Computed values

1. bare Mo(110), reaction MoCl5 → MoCl4* + Cl* at a full inhibitor layer of imidazole (bound by imidazole → C3H3N2* + ½ H2; 5.9 per nm²), 1.54 nm² cell, gas at 10 Pa: transition-state theory on rev-vdW-DF2//r2SCAN+rVV10 (remark: not checked against measurements; each molecule is taken to wait as the bound ion; the adsorbed precursor is ionized, so this holds only at about one per cell; the product can fall back, so it assumes a further step that takes 1 s; with estimated vibrations) log10 of the net turnover frequency in s⁻¹ at 250 °C, neglecting competing reactions -5.7, log10 of the net turnover frequency in s⁻¹ at 400 °C, neglecting competing reactions -4.6, log10 of the net turnover frequency in s⁻¹ at 550 °C, neglecting competing reactions -4.0
2. amorphous Si3N4 surface with 4.3 NH2 and 4.3 NH groups per nm², as against an amorphous SiO2 surface with 4.1 OH groups per nm², initial uptake of RuO4 with no inhibitor, P_prec = 10 Pa: transition-state theory on optB88-vdW//r2SCAN+rVV10 (no better than guessing on published processes) (remark: r2SCAN+rVV10 missed its lab check on sticking probabilities; first steps on ideal surfaces, not a film's selectivity; one patch of a glass that a learned potential made; the limits are for a further step that takes 1 s or no time; the slab has a lower form; this approach missed its lab check on selectivity) lower end of the estimated range of log10 of the Si3N4 versus SiO2 uptake-rate ratio at 150 °C 2.2, lower end of the estimated range of log10 of the Si3N4 versus SiO2 uptake-rate ratio at 250 °C 1.7, lower end of the estimated range of log10 of the Si3N4 versus SiO2 uptake-rate ratio at 350 °C -0.2, upper limit of lg(R_Si3N4/R_SiO2) at T = 150 °C 14.3, upper limit of lg(R_Si3N4/R_SiO2) at T = 250 °C 13.7, upper limit of lg(R_Si3N4/R_SiO2) at T = 350 °C 13.6
3. rock-salt MgO, defect pair of a hydrogen interstitial and a boron-on-magnesium substitution (H_i–B_Mg), charge +2, Cs symmetry, local vibrational mode: the 2nd highest of 7, mainly a stretch of O-B: r²SCAN (remark: its lab check passed, but had no case like this) H→D isotope shift of the defect's harmonic vibrational frequency -5.5 1/cm, ratio of harmonic wavenumbers before and after replacing the H atom in the defect with deuterium 1.005, change in harmonic wavenumber when the defect's boron-11 atom is replaced by boron-10 42.6 1/cm, harmonic wavenumber shift Δν for ¹⁸O-for-¹⁶O substitution at one oxygen atom 1.40 Å from the defect's boron -9.8 1/cm
4. amorphous In-Ga-Zn-O (In:Ga:Zn = 3:1:1), In atom (bonded to 6 O; to 5 O without the defect; 3.37 Å from the defect) at an O vacancy (charge 0; the missing O was bonded to 3 In and 1 Ga; nearest metals Ga at 1.6 Å, In at 1.8 Å, In at 2.4 Å, In at 2.7 Å and In at 3.4 Å): r²SCAN (remark: such values missed their lab check, which had only other elements; a learned potential made the glass) ¹¹⁵In NMR quadrupolar coupling parameter C_Q 202 MHz, asymmetry parameter of the nuclear quadrupole interaction 0.63
5. rutile TiO2 with 1 Sr for Ti and 1 O vacancy in 8 formula units, lowest arrangement found, stress-free, space group Cm, the ideal rutile cell's axes a ≤ b, single domain at 0 K and fixed strain: GGA-PBEsol (remark: the same calculation in r2SCAN+rVV10 missed its lab check; a very soft mode makes the permittivity uncertain along one axis; undoped rutile TiO2 comes out much too soft) mean static dielectric constant ε_0 29.7, total (electronic + ionic) dielectric constant along a 30.2, static dielectric tensor component ε_bb 30.2, static permittivity parallel to the c axis 28.5
6. Cl in place of one N atom 0.8 Å below the N-terminated ε-TaN(10-11) surface, Cl shifts off the site during geometry optimization: BEEF-vdW on rescaled rev-vdW-DF2 geometries (remark: the same calculation in rev-vdW-DF2 missed its lab check on pure metals; metastable, as the impurity lies lower away from the site) substitution energy (Cl taken from gaseous HCl minus ½ H2, N returned to gaseous NH3 minus 3/2 H2) -0.17 eV, impurity segregation energy, E(this site) − E(same site type 4.8 Å deep) -5.97 eV
7. aqueous cleavage of the Si-N bond of Si(NH2)2-NH in the ring Si(NH2)2NH(SiH2NH)2 (a cluster model of silicon nitride) by F⁻, 3 additional explicit water molecules, 1 M etchant, associative mechanism: ωB97M-V/SMD//B3LYP-D4 (remark: this method missed its lab check) Gibbs free energy of the reactant complex relative to the separated reactants at 25 °C 27.9 kJ/mol, ΔG of the first intermediate (adduct) vs. separated reactants at 25 °C 50.2 kJ/mol, ΔG‡(TS2, H transfer) measured from the separated reactants at 25 °C 77.0 kJ/mol, Gibbs energy ΔG of the 2nd intermediate (addition complex) relative to the infinitely separated reactants at 25 °C 71.2 kJ/mol, relative Gibbs energy of intermediate 3 (adduct, 25 °C, separated reactants = 0) 71.8 kJ/mol, G_rel of the 3rd TS (Si-N bond-breaking step, T = 25 °C, zero at isolated reactants) 78.5 kJ/mol
8. gaseous NiCl2(cod), name: dichloro(1,5-cyclooctadiene)nickel: r2SCAN-D4//ωB97X-D3(BJ) (remark: not checked against measurements; the double hybrid and the other functionals disagree) anion vertical electron detachment energy (VEDE) 2.51 eV
9. gas-phase reaction Al(MeCp)Cl2 → Al(MeCp)Cl + Cl: r2SCAN-D4//PBE0-D3(BJ) (remark: not checked against measurements) reaction enthalpy at 298 K 465.7 kJ/mol
10. gaseous AgS⁻, singlet, anion of: silver monosulfide: ωB97X-D3(BJ) ZPE correction 0.023 eV, harmonic frequency 370 1/cm
11. clean Cu(111), reaction Ru(EtCp)2 → C14H17Ru* + H* (by C-H scission; Ru(EtCp)2 = bis(ethylcyclopentadienyl)ruthenium) at a full inhibitor layer of ethanol (bound by EtOH → C2H5O* + ½ H2; 4.7 per nm²), 1.48 nm² supercell: r2SCAN+rVV10 (remark: not checked against measurements; the inhibitors move aside, over an unknown barrier) reaction energy with the products still adsorbed, referenced to the separated reactants 0.25 eV
12. H2SO5-mediated oxidation of the silicon model compound Si(SiH3)3–H at the Si–H bond in aqueous solution, concerted oxidation pathway, 3 extra explicit waters, 1 mol L⁻¹ pre-associated etchant: ωB97M-V/C-PCM//B3LYP-D4 (remark: this method missed its lab check) Gibbs free energy of the reactant complex relative to the separated reactants at 25 °C 40.7 kJ/mol, G(product complex) − G(separated reactants) at 25 °C -391.6 kJ/mol
13. an O vacancy in amorphous InGaZnO4 of low density (5.24 g/cm³), mean over O sites bonded to 1 In + 1 Ga + 1 Zn: r²SCAN (remark: a learned potential made the glass; not checked against measurements) ΔE vs the average O site for the +2 charge state 0.05 eV
14. Si-N cleavage by F⁻(aq) + NH4⁺(aq) in Si(OH)3-N(SiH3)2 (SiN cluster model), 3 additional explicit water molecules, 1 M preassociated etchant, associative pathway: LC-ωPBE-D3(BJ)/SMD//B3LYP-D4 (remark: this method missed its lab check) G(product complex) − G(separated reactants) at 25 °C 7.1 kJ/mol
15. electron-impact ion-pair formation from gas-phase Cu(C2H4) giving C2H4⁺ + Cu⁻: ωB97M-V//ωB97X-D3(BJ) (remark: not checked against measurements) thermochemical threshold at 0 K 9.36 eV
16. RuO4 on an a-HfO2 surface with an OH density of 6.7 nm⁻², adsorbed as the whole molecule, 0.84 per square nanometre: r2SCAN+rVV10 (remark: the gap nearly closes, so it's sensitive to the cell and method; one small patch, and a learned potential made the glass) energy cost of deforming the surface to its adsorbed geometry 0.16 eV, adsorbate deformation energy 0.04 eV, E_int between the deformed adsorbate and surface -1.11 eV, nonlocal correlation contribution to the adsorption energy (dispersion) -0.43 eV, change in zero-point energy upon adsorption 0.01 eV, maximum harmonic frequency of the adsorbate 973 1/cm